Within rVV10, trigonal WTiSe3Te (No. 156) (biaxial ε_∥ = -4.5%, (0001) plane) is found to have a strain along the (0001) plane normal of 3.065 %. rhombohedral ordered MgS0.5Se0.5 (No. 166) (biaxial ε_∥ = -3%, (0001) plane) was studied in DFT-r2SCAN, where its strain along the (0001) plane normal equals 1.550 %. rhombohedral SiSTe (No. 166) (biaxial ε_∥ = -1.5%, (0001) plane) was studied in r2SCAN+D3(BJ), where its strain along the (0001) plane normal equals 0.623 %. rhombohedral ZnSe (No. 160) (biaxial ε_∥ = -2%, (0001) plane) was studied in DFT-HSE06, where its strain along the (0001) plane normal equals 1.236 %. Within r2SCAN+rVV10, h-BN (biaxial ε_∥ = +1.2%, (0001) plane) is found to have a strain along the (0001) plane normal of -0.012 %. MoRu4Co (R3) (-0.8% biaxial strain in the (0001) plane) was studied in DFT-r2SCAN, where its strain along the (0001) plane normal equals 0.572 %. trigonal Ba3HfZrTiO9 (No. 156) (biaxial ε_∥ = +2%, (0001) plane) was studied in DFT-HSE06, where its strain along the (0001) plane normal equals -1.222 %. Within r2SCAN+D3(BJ), rhombohedral AlSiS (No. 166) (biaxial ε_∥ = -0.75%, (0001) plane) is found to have a strain along the (0001) plane normal of 0.495 %. Within DFT-HSE06, Rb2TeO3 (P321) (-0.75% biaxial strain in the (0001) plane) is found to have a strain along the (0001) plane normal of 0.477 %. Within r2SCAN+rVV10, trigonal TaWSe2Te2 (No. 156) (biaxial ε_∥ = +1%, (0001) plane) is found to have a strain along the (0001) plane normal of -0.412 %. Within DFT-r2SCAN, rhombohedral NaLuS2 (No. 166) (biaxial ε_∥ = +1.5%, (0001) plane) is found to have a strain along the (0001) plane normal of -0.948 %. trigonal Ga2Al2N3As (No. 156) (biaxial ε_∥ = +2%, (0001) plane) was studied in DFT-r2SCAN, where its strain along the (0001) plane normal equals -1.415 %. Within DFT-r2SCAN, rhombohedral Ge3C (No. 166) (biaxial ε_∥ = +2.4%, (0001) plane) is found to have a strain along the (0001) plane normal of -0.736 %. ZrS2 (R-3m) (-1.5% biaxial strain in the (0001) plane) was studied in r2SCAN+D3(BJ), where its strain along the (0001) plane normal equals 0.855 %. trigonal Sc2GaN3 (No. 164) (biaxial ε_∥ = +0.5%, (0001) plane) was studied in DFT-r2SCAN, where its strain along the (0001) plane normal equals -0.220 %. Within DFT-r2SCAN, Mg2SiO4 (P-3m1) (+2% biaxial strain in the (0001) plane) is found to have a strain along the (0001) plane normal of -0.709 %. rhombohedral LaCoH6 (No. 166) (biaxial ε_∥ = -1%, (0001) plane) was studied in DFT-r2SCAN, where its strain along the (0001) plane normal equals 0.639 %. Within DFT-r2SCAN, rhombohedral Ca2LaNbO6 (No. 146) (biaxial ε_∥ = +1%, (0001) plane) is found to have a strain along the (0001) plane normal of -1.021 %. Within DFT-r2SCAN, In2AlN3 (P3m1) (-3% biaxial strain in the (0001) plane) is found to have a strain along the (0001) plane normal of 1.655 %. Within r2SCAN+D3(BJ), trigonal Hf2TaSe3Te3 (No. 156) (biaxial ε_∥ = -1.5%, (0001) plane) is found to have a strain along the (0001) plane normal of 0.680 %. Within DFT-r2SCAN, trigonal RaMgPH (No. 156) (biaxial ε_∥ = +0.5%, (0001) plane) is found to have a strain along the (0001) plane normal of -0.466 %. Within DFT-r2SCAN, rhombohedral TaMo6 (No. 166) (biaxial ε_∥ = -2%, (0001) plane) is found to have a strain along the (0001) plane normal of 2.147 %. hexagonal CSi3 (No. 187) (biaxial ε_∥ = +1.5%, (0001) plane) was studied in DFT-r2SCAN, where its strain along the (0001) plane normal equals -0.438 %. trigonal ordered Sn0.25Ge0.125Si0.625 (No. 156) (biaxial ε_∥ = +0.8%, (0001) plane) was studied in DFT-r2SCAN, where its strain along the (0001) plane normal equals -0.250 %. Within DFT-r2SCAN, trigonal ordered Ga0.5Al0.5As (No. 156) (biaxial ε_∥ = +1.5%, (0001) plane) is found to have a strain along the (0001) plane normal of -0.557 %. Within r2SCAN+rVV10, VTe2 (P-6m2) (+2% biaxial strain in the (0001) plane) is found to have a strain along the (0001) plane normal of -1.893 %. hexagonal Zr3Ti3Ge2As (No. 189) (biaxial ε_∥ = -1%, (0001) plane) was studied in DFT-r2SCAN, where its strain along the (0001) plane normal equals 1.134 %. trigonal MgCd2S2Te (No. 156) (biaxial ε_∥ = +4.5%, (0001) plane) was studied in DFT-HSE06, where its strain along the (0001) plane normal equals -3.292 %. rhombohedral Na2CaGeCl6 (No. 146) (biaxial ε_∥ = -2.25%, (0001) plane) was studied in DFT-r2SCAN, where its strain along the (0001) plane normal equals 2.579 %. rhombohedral ordered Si0.5Ge0.25Sn0.25 (No. 160) (biaxial ε_∥ = +1.6%, (0001) plane) was studied in DFT-r2SCAN, where its strain along the (0001) plane normal equals -0.625 %. rhombohedral ordered CdS0.25Se0.25Te0.5 (No. 160) (biaxial ε_∥ = +1%, (0001) plane) was studied in DFT-HSE06, where its strain along the (0001) plane normal equals -0.782 %. Ba3Sb2O8 (R-3m) (-1.2% biaxial strain in the (0001) plane) was studied in DFT-HSE06, where its strain along the (0001) plane normal equals 0.780 %.